Task: estimate the HSE06 hybrid DFT result for a (0001)-oriented surface of rhombohedral SnNiSb [#166] (21.1-Å-thick slab).
Answer: workfunction 4.66 eV